At the r²SCAN on HSE06 geometries level, vanadium (V, which isn't a vacancy) on Hf's site in monoclinic HfO2 (space group P21/c) (charge -1, spin 1, about C1 symmetry, nucleus: O with 3 Hf at 2.12 to 2.18 Å and 1 V at 2.30 Å, 2.3 Å from the atom with the most spin) (remark: in a test radical the isotropic part was over 25% off the all-electron value) shows an isotropic ¹⁷O hyperfine constant A_iso of 0.98 MHz and an anisotropic part b of the ¹⁷O hyperfine interaction (A∥ = a_iso + 2b) of 1.03 MHz. According to r²SCAN on HSE06 geometries, a Ru-on-Zr substitution in monoclinic zirconium(IV) oxide (charge 0, spin 1, about C1 symmetry, nucleus: O with 1 Ru at 1.89 Å and 2 Zr at 2.11 to 2.21 Å, 1.89 Å from the atom with the most spin) (remark: in a test radical the isotropic part was over 25% off the all-electron value) has an isotropic ¹⁷O hyperfine constant A_iso of -11.8 MHz and an anisotropic part b of the ¹⁷O hyperfine interaction (A∥ = a_iso + 2b) of 7.23 MHz.